Simulation summary

## V4CrMn [P4/mmm], neutral Cr-on-V antisite (next to 4 Cr, 1 Mn and 9 V), 24-atom cell
DFT-r2SCAN results
mean outward shift of the defect site's first shell of neighbours: -0.013 Å
largest shift of a host atom: 0.026 Å

## AuAlS2 (gold aluminum sulfide) [#166], neutral Au-site vacancy, 64-atom cell
DFT-r2SCAN results
mean outward shift of the defect site's first shell of neighbours: -0.090 Å
largest shift of a host atom: 0.107 Å

## Hf4NbC2N3 [#12], neutral N-site vacancy (next to 4 Hf and 2 Nb), 30-atom cell
DFT-r2SCAN results
mean outward shift of the defect site's first shell of neighbours: 0.043 Å
largest shift of a host atom: 0.058 Å

## Ta3Ti2C5 (tantalum titanium carbide) [#166], neutral antisite Ta on the Ti sublattice, 40-atom cell
DFT-r2SCAN results
mean outward shift of the defect site's first shell of neighbours: 0.010 Å
largest shift of a host atom: 0.025 Å